Simulation summary

crystal	case	functional	remark	principal ²⁷Al hyperfine value (smallest in size) [MHz]	principal ²⁷Al hyperfine value (middle in size) [MHz]	principal ²⁷Al hyperfine value (largest in size) [MHz]
AlN	Ti-for-Al substitution complexed with a Ge-for-Al substitution, charge +1, spin 1/2, about Cs symmetry, nucleus: Al with 4 N at 1.88 to 1.91 Å, 3.02 Å from the atom with the most spin	HSE	the isotropic part lacks core polarization	19.8	20.4	22.9